Crystal  System  Functional  Remark  Result
Ir cluster of 6 atoms on the Si(111) surface, each top Si site bearing a single CH<sub>3</sub>  lowest flat-lying form  r²SCAN+rVV10  may include a change of the surface itself; the flat form isn't level  shortest intracluster Ir–Ir distance 2.30 Å; d<sub>min</sub>(H_surf) 2.39 Å; cluster net charge from Bader analysis -0.01 e; Σm_Hirshfeld over the cluster atoms (spin only) 0.2 Bohr magnetons; cluster adhesion energy referenced to the unrelaxed gas-phase cluster in its supported shape (positive means bound) 1.14 eV
cluster of 5 Ir atoms on the bare IrO<sub>2</sub>(110) surface  lowest heaped or upright form  r²SCAN+rVV10  the thin slab distorts  shortest intracluster Ir–Ir distance 2.43 Å; d<sub>min</sub>(O_surf) 1.99 Å; cluster net charge from Bader analysis 1.58 e; Σm_Hirshfeld over the cluster atoms (spin only) 1.9 Bohr magnetons; cluster adhesion energy referenced to the unrelaxed gas-phase cluster in its supported shape (positive means bound) 12.87 eV
Ir_2 on low-temperature (α) cristobalite SiO<sub>2</sub>(101), 4.9 F·nm⁻²  lowest flat-lying form  r²SCAN+rVV10  -  shortest intracluster Ir–Ir distance 2.25 Å; d<sub>min</sub>(F_surf) 2.10 Å; cluster net charge from Bader analysis 0.06 e; Σm_Hirshfeld over the cluster atoms (spin only) 3.9 Bohr magnetons; cluster adhesion energy referenced to the unrelaxed gas-phase cluster in its supported shape (positive means bound) 1.03 eV
Ir_5 adsorbed on O-for-N substituted TiN(111) (the next N layer fully replaced by O)  lowest flat-lying form  r²SCAN+rVV10  an idealized termination  shortest intracluster Ir–Ir distance 2.35 Å; d<sub>min</sub>(O_surf) 1.98 Å; cluster net charge from Bader analysis 1.37 e; Σm_Hirshfeld over the cluster atoms (spin only) 4.9 Bohr magnetons; cluster adhesion energy referenced to the unrelaxed gas-phase cluster in its supported shape (positive means bound) 2.89 eV
Ir_6 on clean monoclinic HfO<sub>2</sub>(-111)  lowest flat-lying form  r²SCAN+rVV10  -  shortest intracluster Ir–Ir distance 2.33 Å; d<sub>min</sub>(O_surf) 1.92 Å; cluster net charge from Bader analysis -0.23 e; Σm_Hirshfeld over the cluster atoms (spin only) 1.9 Bohr magnetons; cluster adhesion energy referenced to the unrelaxed gas-phase cluster in its supported shape (positive means bound) 8.84 eV
Ir4 cluster on freestanding monolayer MoS<sub>2</sub> with one in 16 top S atoms missing  lowest heaped or upright form  r²SCAN+rVV10  -  shortest intracluster Ir–Ir distance 2.42 Å; d<sub>min</sub>(S_surf) 2.27 Å; cluster net charge from Bader analysis 0.23 e; Σm_Hirshfeld over the cluster atoms (spin only) 0.0 Bohr magnetons; cluster adhesion energy referenced to the unrelaxed gas-phase cluster in its supported shape (positive means bound) 10.14 eV
Ir cluster with 2 atoms on Cu(100)  lowest heaped or upright form  r²SCAN+rVV10  -  shortest intracluster Ir–Ir distance 2.27 Å; d<sub>min</sub>(Cu_surf) 2.40 Å; cluster net charge from Bader analysis -0.45 e; Σm_Hirshfeld over the cluster atoms (spin only) 2.4 Bohr magnetons; cluster adhesion energy referenced to the unrelaxed gas-phase cluster in its supported shape (positive means bound) 4.69 eV
a 2-atom Ir cluster on bare NiAl(110)  lowest flat-lying form  r²SCAN+rVV10  -  shortest intracluster Ir–Ir distance 2.51 Å; d<sub>min</sub>(Ni_surf) 2.33 Å; Σm_Hirshfeld over the cluster atoms (spin only) 0.6 Bohr magnetons; cluster adhesion energy referenced to the unrelaxed gas-phase cluster in its supported shape (positive means bound) 8.36 eV
cluster of 4 Ir atoms on a WSe<sub>2</sub> monolayer  lowest heaped or upright form  r²SCAN+rVV10  -  shortest intracluster Ir–Ir distance 2.46 Å; d<sub>min</sub>(Se_surf) 2.38 Å; cluster net charge from Bader analysis 0.11 e; Σm_Hirshfeld over the cluster atoms (spin only) 0.0 Bohr magnetons; cluster adhesion energy referenced to the unrelaxed gas-phase cluster in its supported shape (positive means bound) 4.30 eV
6-atom Ir cluster on the bare α-MoO<sub>3</sub>(010) surface  lowest heaped or upright form  r²SCAN+rVV10  -  shortest intracluster Ir–Ir distance 2.33 Å; d<sub>min</sub>(O_surf) 1.88 Å; cluster net charge from Bader analysis 1.86 e; Σm_Hirshfeld over the cluster atoms (spin only) 0.7 Bohr magnetons; cluster adhesion energy referenced to the unrelaxed gas-phase cluster in its supported shape (positive means bound) 6.33 eV
a 2-atom Ir cluster on bare AlN(10-10)  lowest heaped or upright form  r²SCAN+rVV10  -  shortest intracluster Ir–Ir distance 2.27 Å; d<sub>min</sub>(N_surf) 2.22 Å; cluster net charge from Bader analysis -0.54 e; Σm_Hirshfeld over the cluster atoms (spin only) 2.0 Bohr magnetons; cluster adhesion energy referenced to the unrelaxed gas-phase cluster in its supported shape (positive means bound) 4.07 eV
Ir ad-cluster of 6 atoms on Ir(111)  lowest heaped or upright form  r²SCAN+rVV10  the program warned about an electronic state  shortest intracluster Ir–Ir distance 2.48 Å; d<sub>min</sub>(Ir_surf) 2.50 Å; cluster net charge from Bader analysis -0.02 e; Σm_Hirshfeld over the cluster atoms (spin only) 3.7 Bohr magnetons; cluster adhesion energy referenced to the unrelaxed gas-phase cluster in its supported shape (positive means bound) 16.27 eV
Ir_2/ZnO(10-10) (wurtzite, bare surface)  lowest heaped or upright form  r²SCAN+rVV10  -  shortest intracluster Ir–Ir distance 2.24 Å; d<sub>min</sub>(O_surf) 2.16 Å; cluster net charge from Bader analysis 0.07 e; Σm_Hirshfeld over the cluster atoms (spin only) 2.0 Bohr magnetons; cluster adhesion energy referenced to the unrelaxed gas-phase cluster in its supported shape (positive means bound) 2.88 eV
cluster of 6 Ir atoms on a MoSe<sub>2</sub> monolayer  lowest flat-lying form  r²SCAN+rVV10  the program warned about an electronic state  shortest intracluster Ir–Ir distance 2.29 Å; d<sub>min</sub>(Se_surf) 2.36 Å; cluster net charge from Bader analysis -0.06 e; Σm_Hirshfeld over the cluster atoms (spin only) 2.2 Bohr magnetons; cluster adhesion energy referenced to the unrelaxed gas-phase cluster in its supported shape (positive means bound) 4.01 eV
2-atom iridium cluster supported on bare β-Si<sub>3</sub>N<sub>4</sub>(0001)  lowest heaped or upright form  r²SCAN+rVV10  the surface is metastable, as it has a lower form  shortest intracluster Ir–Ir distance 2.28 Å; d<sub>min</sub>(N_surf) 2.06 Å; cluster net charge from Bader analysis -0.13 e; Σm_Hirshfeld over the cluster atoms (spin only) 3.8 Bohr magnetons; cluster adhesion energy referenced to the unrelaxed gas-phase cluster in its supported shape (positive means bound) 4.72 eV
cluster of 3 Ir atoms on the bare ZrN(100) surface  lowest heaped or upright form  r²SCAN+rVV10  the program warned about an electronic state  shortest intracluster Ir–Ir distance 2.39 Å; d<sub>min</sub>(N_surf) 2.01 Å; cluster net charge from Bader analysis -1.86 e; Σm_Hirshfeld over the cluster atoms (spin only) 0.0 Bohr magnetons; cluster adhesion energy referenced to the unrelaxed gas-phase cluster in its supported shape (positive means bound) 10.98 eV